First-principles data

| compound | system | functional | remark | result |
|---|---|---|---|---|
| normal Si-O bond in the near-interface region of SiO2 on Si-strained Si0.5Ge0.5(001) | 0.8 Å into the amorphous SiO2 from interface 1, total charge 0, reaction: Si-O + HF → Si-F + H-O | r2SCAN | one path at one site in one model; an end point may not be fully relaxed; not checked against measurements | relative energy of the initial state (zero: separated neutral site and HF gas molecule) -0.19 eV; energy at the top of the minimum-energy path relative to the unreacted neutral site and isolated HF 1.50 eV; FS energy referenced to the separated reactants, neutral site and gas-phase HF 1.11 eV |
| V_O near the orthorhombic Hf0.5Zr0.5O2(100)/amorphous SiO2 interface | 1.8 Å into the amorphous SiO2 from interface 1, total charge 0, reaction: Si-Si + HF → Si-F + H-Si | HISS | one path at one site in one model; an end point may not be fully relaxed; may include a change elsewhere in the stack; not checked against measurements | relative energy of the initial state (zero: separated neutral site and HF gas molecule) -0.31 eV; energy at the top of the minimum-energy path relative to the unreacted neutral site and isolated HF 1.51 eV |
| non-defect Al-O bond near the interface of a-SiO2 covered by a-Al2O3 | 0.6 Å into the amorphous Al2O3 from interface 1, total charge 0, reaction: among the atoms of Al-O + HF, a step that breaks Al-O, Al-O, Al-F and O-H and forms Al-F, Al-F, O-H and O-H | r2SCAN+rVV10 | one path at one site in one model; not checked against measurements | relative energy of the initial state (zero: separated neutral site and HF gas molecule) -1.42 eV; FS energy referenced to the separated reactants, neutral site and gas-phase HF -0.95 eV |
| pristine Si-O bond near the interface of a HfO2/SiO2 stack on the Si(110) substrate | 1.0 Å into the amorphous SiO2 from interface 1, the upper (110) face of Si against SiO2, total charge 0, reaction: among the atoms of Si-O + HF, a step that breaks O-H and F-H and forms O-H, Si-F, O-Hf and Si-F | HISS | one path at one site in one model; an end point may not be fully relaxed; not checked against measurements | relative energy of the initial state (zero: separated neutral site and HF gas molecule) 0.02 eV; FS energy referenced to the separated reactants, neutral site and gas-phase HF 0.54 eV |
| a regular Si-N bond near the interface of Si3N4 on Si(001) | 0.5 Å into the Si from interface 1, total charge 0, reaction: among the atoms of Si-N + HF, a step that breaks F-H and forms Si-F and N-H | RPBE | one path at one site in one model; not checked against measurements | relative energy of the initial state (zero: separated neutral site and HF gas molecule) 0.56 eV; FS energy referenced to the separated reactants, neutral site and gas-phase HF 0.54 eV |
| oxygen vacancy near the GeO2/Ge(001) interface | 5.1 Å into the amorphous GeO2 from interface 2, total charge 0, reaction: Ge-Ge + HF → Ge-F + H-Ge | HSE06 | one path at one site in one model; may include a change elsewhere in the stack; not checked against measurements | relative energy of the initial state (zero: separated neutral site and HF gas molecule) -0.32 eV; energy at the top of the minimum-energy path relative to the unreacted neutral site and isolated HF 0.78 eV; FS energy referenced to the separated reactants, neutral site and gas-phase HF -1.21 eV |